Computed values

## Mo₂Ge₃ (space group C2/m, #12), (001) surface plane, 8.0 Å thick
BEEF-vdW results
remark: doubtful: it includes the strain energy of another functional's geometry
surface energy γ: 1.44 J/m^2

## CoSrSi (space group P4/nmm, #129), (100) surface plane, 9.7 Å thick
r²SCAN results
surface energy γ: 1.19 J/m^2

## CdMgSeTe (space group R3m, #160), (112̄0) surface plane, 4.4 Å thick
HSE results
surface energy γ: 0.26 J/m^2

## Au₂InSb (space group P4/mmm, #123), (110) surface plane, 11.2 Å thick
r²SCAN results
surface energy γ: 0.44 J/m^2

## Zr2Ti2CrN5 (space group I4mm), (110) surface, 8.7 Å film
PET-OMat-S (machine-learned potential) results
remark: not the ground state
surface energy γ: 0.88 J/m^2

## Fe2Co2Al7 (space group C2/m), (010) surface, 11.1 Å film
HSE results
remark: doubtful: it includes the strain energy of another functional's geometry
surface energy γ: 1.83 J/m^2

## TlF (space group Pmmn, #59), (010) surface plane, 17.8 Å thick
r²SCAN results
surface energy γ: 0.20 J/m^2

## Al₆AsSb₅ (space group C2, #5), (100) surface plane, 19.3 Å thick
mBEEF results
remark: doubtful: it includes the strain energy of another functional's geometry
surface energy γ: 0.67 J/m^2